unsupported (011) nanosheet comprising 8 cationic layers of orthorhombic Pca21-Hf₀.₅Zr₀.₅O₂, polarization along the c axis, alternating Hf/Zr layers, coverage of 3 H₂O per 37 Å² on each surface / r²SCAN+rVV10 (remark: not checked against measurements) / mean bond length of H2O bound to 1 cation (at the polarization's negative face): 2.34 Å / mean Bader charge of H2O bound to 1 cation (at the polarization's negative face): 0.01 e
unsupported (011) nanosheet comprising 6 cationic layers of orthorhombic Pca21-ZrO₂, P along [001], double-sided H₂O adsorption (3 per face) with 1 H⁺ removed at P+ and re-adsorbed at P−, all per 38 Å² cell / r²SCAN+rVV10 (remark: not checked against measurements) / mean bond length of H2O bound to 1 cation (at the polarization's negative face): 2.43 Å / mean Bader charge of H2O bound to 1 cation (at the polarization's negative face): 0.00 e